Computed values

4H-SiC [P63mc] (started as P63mc) was studied in DFT (PBE), where its energy relative to the R3m structure equals -0.08 meV/atom.